DFT results

Within DFT-r2SCAN, K3NaBe2F8 (P-3m1) is found to have a net magnetic moment μ of 0.00 μB per atom.

Within DFT-r2SCAN, PtIrTiLi (F4̄3m) is found to have a net magnetic moment μ of 0.00 μB per atom.

CuGa2O4 (P-1) was studied in DFT-r2SCAN, where its net magnetic moment μ equals 0.00 μB per atom.

Be₁₃Lu (Fm3̄c) was studied in DFT-r2SCAN, where its net magnetic moment μ equals 0.00 μB per atom.

Within DFT-PBEsol, Mo₂TiC₂ (P3̄m1) is found to have a net magnetic moment μ of 0.00 μB per atom.

KSmC₂O₆ (R3̄) was studied in DFT-r2SCAN (remark: 4f moments left out), where its net magnetic moment μ equals 0.00 μB per atom.

Within DFT-r2SCAN, Ti₃B₄H (R3̄m) (remark: the magnetic order is undecided) is found to have a net magnetic moment μ of 0.03 μB per atom.

Within DFT-r2SCAN, Sc₂AgNaS₄ (C2/m) is found to have a net magnetic moment μ of 0.00 μB per atom.

Within r2SCAN+rVV10, Ca2BCF3 (Pcca) is found to have a net magnetic moment μ of 0.00 μB per atom.

CoLaSi₃ (I4mm) was studied in DFT-r2SCAN, where its net magnetic moment μ equals 0.00 μB per atom.

Within DFT-r2SCAN, MoLiS₂ (P1̄) is found to have a net magnetic moment μ of 0.00 μB per atom.

Rb2SrP2O7 (C2/c) was studied in DFT-r2SCAN, where its net magnetic moment μ equals 0.00 μB per atom.

AlGaF₆ (Imma) was studied in r2SCAN+rVV10, where its net magnetic moment μ equals 0.00 μB per atom.

TiNiSiH (P-6m2) was studied in DFT-PBEsol, where its net magnetic moment μ equals 0.00 μB per atom.

Bi₃RhBa (I4mm) was studied in DFT-PBE, where its net magnetic moment μ equals 0.00 μB per atom.

SrSmO₄B (Amm2) was studied in DFT-PBEsol (remark: 4f moments left out), where its net magnetic moment μ equals 0.00 μB per atom.

Within r2SCAN+rVV10, TiLa₃As₅ (P6₃/mcm) is found to have a net magnetic moment μ of 0.00 μB per atom.

Pb₂SbTe (R3̄m) was studied in DFT-r2SCAN, where its net magnetic moment μ equals 0.00 μB per atom.

Within r2SCAN+rVV10, LiVO₃ (lithium metavanadate) (R3c) is found to have a net magnetic moment μ of 0.00 μB per atom.

Sc₃ErO₆ (Ibca) was studied in DFT-r2SCAN (remark: 4f moments left out), where its net magnetic moment μ equals 0.00 μB per atom.

(SCl2)(I2) (P2/c) was studied in rev-vdW-DF2, where its net magnetic moment μ equals 0.00 μB per atom.

CsVO₃ (caesium metavanadate) (Pbcm) was studied in DFT-r2SCAN, where its net magnetic moment μ equals 0.00 μB per atom.

Nb₃K₅O₁₀ (R3m) was studied in DFT-r2SCAN, where its net magnetic moment μ equals 0.00 μB per atom.

NaSm(CO3)2 (R-3) was studied in DFT-r2SCAN (remark: 4f moments left out), where its net magnetic moment μ equals 0.00 μB per atom.

AlLuF₆ (P312) was studied in DFT-r2SCAN, where its net magnetic moment μ equals 0.00 μB per atom.

Within r2SCAN+rVV10, Cd₅Hg₃Zr (P31m) is found to have a net magnetic moment μ of 0.00 μB per atom.

Within DFT-r2SCAN, PbHgTm (P6̄2m) (remark: 4f moments left out) is found to have a net magnetic moment μ of 0.00 μB per atom.

Within DFT-r2SCAN, ScPb (I41/amd) is found to have a net magnetic moment μ of 0.00 μB per atom.

Within r2SCAN+rVV10, RhOCl (Pmmn) is found to have a net magnetic moment μ of 0.00 μB per atom.

Sn₂Rh₂La (P4/nmm) was studied in DFT-PBEsol, where its net magnetic moment μ equals 0.00 μB per atom.

GaTaO₄ (gallium tantalate) (I4₁md) was studied in DFT-r2SCAN, where its net magnetic moment μ equals 0.00 μB per atom.

Within DFT-r2SCAN, NaSiAs (P6₃mc) is found to have a net magnetic moment μ of 0.00 μB per atom.